First-principles data

compound	space group	system	functional	result
(11-20)-oriented PtSeTe surface	P3m1	3.9-Å-thick slab	DFT-PBEsol	mean nearest-neighbour distance 2.447 angstrom; film thickness (nucleus to nucleus) 1.859 angstrom; minimum interatomic distance 2.404 angstrom
(1 0 0)-oriented GaAlO3 surface	Pmn2_1	6.1-Å-thick slab	DFT-PBEsol	mean nearest-neighbour distance 1.756 angstrom; film thickness (nucleus to nucleus) 5.463 angstrom; minimum interatomic distance 1.728 angstrom
InTe	P-6m2	sheet, 3 layers	PBE+D3(BJ)	mean nearest-neighbour distance 2.815 angstrom; distance between the outermost atomic planes 22.97 angstrom; average interlayer spacing 8.690 angstrom
2H-niobium disulphide	P6_3/mmc	nanosheet, 3 layers thick	PBE+D3(BJ)	mean nearest-neighbour distance 2.466 angstrom; distance between the outermost atomic planes 15.12 angstrom; average interlayer spacing 5.989 angstrom
(0 0 1)-oriented Ni3Al4 surface	C2/m	4.6-Å-thick slab	DFT-PBE	mean nearest-neighbour distance 2.375 angstrom; film thickness (nucleus to nucleus) 2.957 angstrom; minimum interatomic distance 2.363 angstrom
(1 1 0)-oriented FeCo surface	Pm-3m	11.9-Å-thick slab	DFT-PBEsol	mean nearest-neighbour distance 2.390 angstrom; film thickness (nucleus to nucleus) 9.971 angstrom; minimum interatomic distance 2.324 angstrom
(0 1 0)-oriented Sc4InN5 surface	Immm	4.6-Å-thick slab	DFT-PBE	mean nearest-neighbour distance 2.172 angstrom; film thickness (nucleus to nucleus) 2.455 angstrom; minimum interatomic distance 2.116 angstrom
(1 1 0)-oriented TiCoCuAl surface	P4mm	9.9-Å-thick slab	DFT-PBEsol	mean nearest-neighbour distance 2.437 angstrom; film thickness (nucleus to nucleus) 8.199 angstrom; minimum interatomic distance 2.326 angstrom
(0 1 0)-oriented Ti2Nb3CN4 surface	Immm	8.6-Å-thick slab	DFT-PBEsol	mean nearest-neighbour distance 2.103 angstrom; film thickness (nucleus to nucleus) 6.878 angstrom; minimum interatomic distance 2.000 angstrom
WMo6	C2/m	(001) surface, 10.4 Å film	DFT-PBE	mean nearest-neighbour distance 2.622 angstrom; film thickness (nucleus to nucleus) 9.298 angstrom; minimum interatomic distance 2.550 angstrom
(10-10)-oriented HfTaC2 surface	R-3m	3.7-Å-thick slab	DFT-PBE	mean nearest-neighbour distance 2.128 angstrom; film thickness (nucleus to nucleus) 2.469 angstrom; minimum interatomic distance 2.062 angstrom
VTaSe4	Cmmm	(010) surface, 8.9 Å film	DFT-PBE	mean nearest-neighbour distance 2.475 angstrom; film thickness (nucleus to nucleus) 8.418 angstrom; minimum interatomic distance 2.420 angstrom
(0 0 1)-oriented B11 TiCu surface	-	11.9-Å-thick slab	DFT-PBE	mean nearest-neighbour distance 2.598 angstrom; film thickness (nucleus to nucleus) 9.992 angstrom; minimum interatomic distance 2.568 angstrom
(1 0 0)-oriented silver indium diselenide surface	P4/nmm	7.9-Å-thick slab	DFT-PBEsol	mean nearest-neighbour distance 2.563 angstrom; film thickness (nucleus to nucleus) 9.067 angstrom; minimum interatomic distance 2.506 angstrom
GaAlNAs	P3m1	(11-20) surface, 8.8 Å film	DFT-PBEsol	mean nearest-neighbour distance 2.028 angstrom; film thickness (nucleus to nucleus) 8.325 angstrom; minimum interatomic distance 1.830 angstrom
ZrSeTe	P3m1	nanosheet, 5 layers thick	PBE+D3(BJ)	mean nearest-neighbour distance 2.750 angstrom; distance between the outermost atomic planes 28.84 angstrom; average interlayer spacing 6.352 angstrom